Simulation summary

## BeBiCa2Sb [Cmc2_1, no. 36]
r²SCAN results
atomic volume: 27.4 Å³/atom

## cesium zinc chloride Cs2ZnCl4 [I4/mmm, no. 139]
HSE06 results
calculated energy gap: 4.84 eV

## niobium silicide NbSi2 [Cmcm, no. 63]
PET-OMat-S (machine-learned potential) results
remark: without LO-TO splitting
highest Γ-point phonon frequency: 422 cm⁻¹

## Zn-Al compound ZnAl [R-3m, no. 166]
r²SCAN results
bulk resistivity × MFP, c direction: 6.298 10⁻¹⁶ Ω m²

## S3SeSnV [Pm, no. 6]
SCAN results
magnetic moment per atom: 0.16 Bohr magnetons per atom

## Cd2Zn3O5 [I-4m2]
HSE03 results
calculated minimum direct energy gap: 1.377 eV
measured: Cd0.4Zn0.6O (alloy, wurtzite, P63mc): optical gap = 2.95 eV (direct, electrodeposited polycrystalline film, optical transmission)

## O5STi3 [P31m, no. 157]
LDA results
remark: without LO-TO splitting
highest Γ-point phonon frequency: 635 cm⁻¹

## lithium rhodium sulfide LiRhS2 [P-3m1, no. 164], sheared by +3% between the [0001] and [1-100] axes
TASK results
calculated minimum direct energy gap: 1.468 eV

## copper tin antimonide CuSn2Sb [R3m, no. 160], at the lattice parameters of AuSn2Sb
optB88-vdW results
electronic density of states near the Fermi level (within about 0.2 eV): 0.557 states/eV per atom
⟨v_F⟩: 6.391 10⁵ m/s

## Ca-Pt-Zn compound CaPtZn2 [P4/mmm, no. 123]
r²SCAN results
bulk resistivity × MFP, c direction: 9.783 10⁻¹⁶ Ω m²

## Nb-Pt compound NbPt3 [Pm-3m, no. 221]
PBEsol results
K_0: 279 GPa

## Ca-Zn-Ni-Ru compound Ca2ZnNiRu [Cm, no. 8]
LDA results
electronic density of states near the Fermi level (within about 0.4 eV): 0.746 states/eV per atom
spin polarization near E_F: -3.59 %
maximum local spin moment: 0.219 μ_B